First-principles data

Ta2Mo2O11 in R-3m / MPB, on r2SCAN+rVV10 with the gap of HSE06 / smallest centre-to-centre separation of a waveguide pair at λ = 450 nm: 688 nm
MgAl2GeN4 in I-42m / MPB, on r2SCAN with the gap of HSE06 / smallest centre-to-centre separation of a waveguide pair at λ = 450 nm: 723 nm
Bi2InTaO7 in Imma / MPB, on r2SCAN with the gap of HSE06 / smallest centre-to-centre separation of a waveguide pair at λ = 450 nm: 508 nm
monoclinic AlNbO4 in C2/m / MPB, on r2SCAN with the gap of HSE06 / smallest centre-to-centre separation of a waveguide pair at λ = 450 nm: 781 nm